{"formula": "amorphous InGaZnO4 of low density (5.53 g/cm³)", "case": "Ga atom (bonded to 5 O; 3.24 Å from the defect) at interstitial H (charge -1; as a hydroxyl; nearest metals In at 2.5 Å, In at 2.7 Å, Ga at 2.9 Å, In at 3.0 Å and Ga at 3.0 Å)", "xc": "LAK on r2SCAN geometries", "remark": "such values missed their lab check; a learned potential made the glass; it may ionize in a larger cell; metals trap two of the electrons, and in HSE06 such forms are almost never as stable as charge +1; the sign means little, as η is near 1", "nuclear quadrupole coupling constant C_Q of ⁷¹Ga [MHz]": 6.0}
{"formula": "an O vacancy with added 2 H near the interface of amorphous SiO2 on amorphous InGaZnO4", "case": "0.3 Å into the amorphous SiO2 from interface 1", "xc": "DFT (r2SCAN)", "remark": "one site in one model; a nearby site is lower; a lower state of another sort isn't counted; not checked against measurements", "EB (positive = exothermic binding) from 2 atomic H, same charge +2 on both sides of the reaction [eV]": 6.74, "EB (positive = exothermic binding) from 2 atomic H, midgap EF in a-InGaZnO₄ [eV]": 6.74, "−ΔE for the capture of 2 free H atoms, EF at the CBM of a-InGaZnO₄ [eV]": 6.74}
{"formula": "a-In–Ga–Zn–O with cation ratio In:Ga:Zn = 3:1:2", "case": "In atom (bonded to 5 O; to 6 O without the defect; 2.47 Å from the defect) at an O vacancy holding two H (charge +2; as one H on metal and a hydroxyl; the missing O was bonded to 4 In; nearest metals In at 2.0 Å, In at 2.2 Å, In at 2.3 Å, In at 2.5 Å and Ga at 3.5 Å)", "xc": "DFT (r2SCAN)", "remark": "not checked against measurements; a learned potential made the glass; includes a lasting rearrangement of the glass; without the cell's charged background, about 0.2 eV higher per unit of positive charge; with the core hole its sign may differ", "In 1s XPS binding energy shift (initial-state approximation) referenced to the mean of all In sites in the defect-free film [eV]": 0.61, "defect-induced initial-state shift in the In 1s binding energy of the same atom [eV]": 0.40}
{"formula": "gaseous RhCl(PF3)2⁺", "case": "cation of: chlorobis(trifluorophosphine)rhodium", "xc": "ωB97M-V//ωB97X-D3(BJ)", "spin degeneracy of the electronic ground state": 2}
{"formula": "atomic H adsorbed on Al/Ni-terminated NiAl(110) precovered with 8.5 CH3 per nm²", "case": "periodic surface cell of 0.94 square nanometres", "xc": "rev-vdW-DF2", "remark": "this method missed its lab check on clean surfaces", "formation energy referenced to gas-phase H₂ [eV]": -0.20, "adsorption energy relative to that on the clean surface (positive = destabilized) [eV]": 0.11}
{"formula": "aqueous Si-Ge scission with HF as the etching species (SiH₂(OH)-Ge(GeH₃)₃ cluster for SiGe)", "case": "3 extra explicit H2O, [etchant] = 1 M, associative pathway", "xc": "ωB97M-V/SMD//B3LYP-D4", "remark": "this method missed its lab check", "Eel(reactant complex) − Eel(separated reactants) [kJ mol⁻¹]": -38.9, "electronic energy ΔE of transition state 1 (2 hydrogen transfers and Si–F bond formation) referenced to the free reactants [kJ mol⁻¹]": -11.5, "electronic energy of intermediate 1 (adduct) referenced to the infinitely separated reactants [kJ mol⁻¹]": -16.4, "electronic energy of the second saddle point (Si-Ge breaking) relative to the separated-reactant asymptote [kJ mol⁻¹]": -15.1, "ΔEel(separated reactants → IM2, bond broken and new group on the central atom) [kJ mol⁻¹]": -24.7, "TS3 electronic energy (H transfer, vs. free reactants) [kJ mol⁻¹]": -14.5}
{"formula": "monoclinic ZrO₂", "case": "(F_O–N_O) defect complex, energetically preferred configuration in each charge state", "xc": "HSEsol", "remark": "one charge would lose its carrier to a band; not checked against measurements", "charge-state transition level (-/0) referenced to the VBM [eV]": 5.25, "pressure dependence of the (0/-1) level above EV, d(ET − EV)/dP [meV/GPa]": 23, "pressure coefficient of EC − ε(0/-1) [meV/GPa]": -16}
{"formula": "gaseous TiHF2⁺", "case": "singlet, cation of: difluorohydridotitanium", "xc": "ωB97X-D3(BJ)", "Ti partial atomic charge (Hirshfeld) [e]": 1.22, "H partial atomic charge (Hirshfeld) [e]": -0.01, "Hirshfeld atomic charge of each F [e]": -0.10}
{"formula": "anatase-phase TiO₂ with 1 Ti replaced by Al and 1 O replaced by F in a cell of 8 formula units", "case": "most stable configuration found, fully relaxed cell, Cm symmetry, parent anatase axes a ≤ b", "xc": "DFT (PBEsol)", "remark": "the same calculation in r2SCAN+rVV10 missed its lab check", "a-axis soft-mode frequency [1/cm]": 144, "b-axis soft-mode frequency [1/cm]": 186, "soft phonon frequency for polarization along c [1/cm]": 238, "a-axis soft-mode contribution normalized to the a-axis ionic dielectric constant": 0.20, "soft-mode fraction of the ionic dielectric tensor component ε_ion,bb": 0.14, "soft-mode fraction of the ionic dielectric constant along c": 0.15}
{"formula": "amorphous In-Ga-Zn oxide (In:Ga:Zn = 2:2:1)", "case": "O atom (bonded to 2 Ga and 1 Zn; 3.83 Å from the defect) at interstitial H (charge +1; as a hydroxyl; nearest metals Ga at 2.5 Å, Zn at 2.6 Å, In at 2.8 Å, In at 2.8 Å and In at 3.0 Å)", "xc": "HSE06 on r2SCAN geometries", "remark": "such values missed their lab check; a learned potential made the glass", "C_Q(¹⁷O) [MHz]": 4.17}
{"formula": "first transition state in the aqueous cleavage of the Hf-O bond of Hf(OH)3-OTi(OH)3 (a cluster model of doped or mixed HfO2) by F⁻", "case": "3 further explicit waters, etchant at 1 mol/L, a path on which the metal first binds the new group; at this point: Hf-F forms", "xc": "B3LYP-D4/C-PCM", "Hf-O bond distance (bond to the leaving group) [Å]": 2.066, "magnitude of the imaginary vibrational frequency [1/cm]": 59, "internuclear distance of the nascent Hf–F bond [Å]": 3.219, "angle between the forming bond and the leaving-group bond [degrees]": 74}
{"formula": "O substituting for one Si atom at a depth of 4.4 Å in Si-terminated C54 TiSi₂(111)", "case": "oxygen atom shifts off its nominal site on relaxing, crystal axes a < b < c", "xc": "r2SCAN+rVV10 on rescaled rev-vdW-DF2 geometries", "remark": "the same calculation in rev-vdW-DF2 missed its lab check on pure metals; the clean surface is partly reconstructed", "formation energy of substitutional O on the Si site relative to H₂O(g) − H₂(g) and Si(s) [eV]": 1.62}
{"formula": "an isolated pair of neutral Y and Tl atoms", "case": "lowest electronic state found, head-on collision, by centre-of-mass energy", "xc": "scalar-relativistic LDA", "remark": "not checked against measurements; lacks spin-orbit coupling, which matters here", "minimum approach distance at an energy of 1 eV [Å]": 2.198, "minimum approach distance at an energy of 3 eV [Å]": 2.062, "minimum approach distance at an energy of 10 eV [Å]": 1.820, "minimum approach distance at an energy of 30 eV [Å]": 1.549, "minimum approach distance at an energy of 100 eV [Å]": 1.239}
{"formula": "the reaction Mo(CH3NCH2)* → Mo* + CH3NCH2* on Si-terminated Mo3Si(110)", "xc": "harmonic transition-state theory on optB88-vdW//rev-vdW-DF2", "remark": "the same calculation in rev-vdW-DF2 missed its lab check on barriers", "log₁₀ of the forward rate constant kf (s⁻¹) at 200 °C": 1.8, "log₁₀ of the forward rate constant kf (s⁻¹) at 300 °C": 3.7, "log₁₀ of the forward rate constant kf (s⁻¹) at 400 °C": 5.1, "log10 of the reverse rate constant in s⁻¹ at 300 °C, per site at unit coverages": 7.9}
{"formula": "gaseous Hf(NEt2)3⁻", "case": "singlet, anion of: tris(diethylamido)hafnium", "xc": "ωB97X-D3(BJ)", "remark": "more diffuse functions might bind the anion more", "zero-point vibrational energy (ZPVE) [eV]": 11.278}
{"formula": "atomic Cl adsorbed on Ni/Si-terminated NiSi(010) (axes b < a < c)", "xc": "detailed balance with unit sticking on optB88-vdW//rev-vdW-DF2", "remark": "the same calculation in rev-vdW-DF2 missed its lab check on binding energies", "base-10 logarithm of the desorption rate constant in s⁻¹ at 200 °C": -23.6, "base-10 logarithm of the desorption rate constant in s⁻¹ at 300 °C": -17.1, "base-10 logarithm of the desorption rate constant in s⁻¹ at 400 °C": -12.5}
{"formula": "gaseous (tert-butyl)tris(dimethylamido)tin (Sn(tBu)(NMe2)3)", "case": "C atom (bonded to 3 H and N; one of 6 alike), isolated gas-phase molecule", "xc": "PBEsol ΔSCF on r2SCAN+rVV10 geometries", "vacuum-referenced C 1s core-level binding energy calibrated against one experimental peak [eV]": 290.86, "ΔEB(C 1s) relative to C bound to 4 H in CH₄(g) [eV]": 0.02}
{"formula": "beta-Ga2O3", "sg": "C2/m", "case": "Te on O's site, on the O site with 4 Ga neighbours at a mean 2.01 Å, net spin 0 μB at charge +6 and 1 μB at charge +5, in a metastable form at charge +5", "xc": "HISS", "remark": "it has rearranged away from the named sites; the same atoms are lower as another defect; one charge is never the lowest (negative U); an unsure charge correction; from an extrapolated curve; such values missed their lab check", "E(q = +5, Req of q = +6) − E(q = +5, Req of q = +5) [eV]": 1.95}
{"formula": "interstitial H impurity in the subsurface of Ir(211) (stepped)", "case": "1.4 H atoms/nm², lowest-energy site 2.15–4.3 Å below the surface", "xc": "RPBE on rescaled rev-vdW-DF2 geometries", "remark": "the same calculation in rev-vdW-DF2 missed its lab check on pure metals", "energy change per hydrogen atom absorbed from H₂ gas (negative if energy is released) [eV]": 1.11, "E − E(H on surface) [eV]": 1.74}
{"formula": "α-quartz SiO₂", "case": "(Al_Si–Cuᵢ) defect complex, charge +1, spin 1/2, about C1 symmetry, nucleus: O with 1 Si at 1.64 Å, 1 Al at 1.81 Å and 1 Cu at 1.86 Å, 1.86 Å from the atom with the most spin", "xc": "r2SCAN on HSE06 geometries", "remark": "in a test radical the isotropic part was over 25% off the all-electron value", "Fermi contact hyperfine coupling a_iso of ¹⁷O [MHz]": -33.2, "¹⁷O anisotropic HFCC A_aniso (A∥ = A_iso + 2A_aniso) [MHz]": -17.4}
{"formula": "CH₃N(CH)CHCH(O)N(CH₃)CH₃(ads) → CH₃N(C)CHCH(O)N(CH₃)CH₃(ads) + H(ads) on the Co(0001) surface", "xc": "optB88-vdW//rev-vdW-DF2", "remark": "the same calculation in rev-vdW-DF2 missed its lab check", "ETS − EIS, with the adsorbed reactant as initial state [eV]": 0.46}
{"formula": "H at an interstitial site in amorphous In-Ga-Zn oxide (In:Ga:Zn = 2:1:2 at. ratio)", "case": "charge: -1, H–Zn bond: 1.64 Å, H–In bond: 2.07 Å, nearest O to H: 2.56 Å", "xc": "DFT (r2SCAN)", "remark": "a learned potential made the glass; this method's wavenumbers just missed their lab check", "maximum harmonic vibrational wavenumber of H [1/cm]": 1493, "net atomic charge of H from Bader analysis [e]": -0.45}
{"formula": "a 6-atom Pd cluster on bare TiN(100)", "case": "lowest form found, unreacted with the surface", "xc": "r2SCAN+rVV10", "remark": "this method missed its lab check; a larger cell may hold a lower, longer shape; this method wrongly makes the bulk metal magnetic", "formation energy per atom with respect to bulk metal [eV]": 0.86}
{"formula": "CCHCHCO(ads) → CCHCHC(ads) + O(ads) on the Ni(111) surface", "xc": "rev-vdW-DF2", "C–O distance in the transition state, breaking bond [Å]": 1.85, "ν_imag of the transition state (magnitude, slab frozen) [1/cm]": 504, "net adsorbate charge at the transition state from Bader analysis [e]": -1.29, "ΔZPE‡ (forward) [eV]": -0.06}